First-principles data

formula	space group	case	theory	result
CaIn	Pm-3m, No. 221	-	LDA	bulk elastic modulus 43 GPa
Hf<sub>3</sub>Ni<sub>2</sub>Si<sub>3</sub>	Cmcm, No. 63	+1.2% (100) biaxial strain	PET-MAD-S 1.6 (machine-learned potential)	strain-induced change in total energy 3.139 meV per atom; mean in-plane stress σ<sub>∥</sub> (positive = tensile) 2.707 GPa